Simulation summary

Within rev-vdW-DF2, anorpiment (As₂S₃) (pressure: 1 GPa) is found to have a calculated band gap of 1.41 eV. As measured, As2S3 (amorphous) at ambient pressure has an optical gap of 2.32 eV (300 K, liquid quenched).

Within rMS-RPBEl, vanadium iridium nickel silicide (V₂IrNi₂Si₄) (P3m1) is found to have a calculated band gap of 0.00 eV.